Simulation summary

tetragonal La2YSn (#123) by GGA-PBEsol -> phonon-limited resistivity at 300 K 77.8 μΩ cm
cubic MgHfIrZn (#216) by GGA-PBEsol -> volume 16.3 Å³/atom
AgSn2Te3 (Immm), +1% uniaxial strain along [010] by DFT-LDA -> theoretical band gap 0.00 eV
orthorhombic Al3As2Sb (#44) by GGA-PBEsol -> mean electron mass 0.32 m_e
cubic Ti2RuCu (#225) by PET-OMat-S (machine-learned potential) (remark: without LO-TO splitting) -> top optical phonon 242 cm-1
rhombohedral NbMoCN (#160) by HSE -> volume 10.6 Å³/atom
MgCdRh2Ge (Cm) by N12 -> volume 17.0 Å³/atom
tetragonal ordered ZnS0.5Te0.5 (#122) by GGA-PBEsol -> volume 23.2 Å³/atom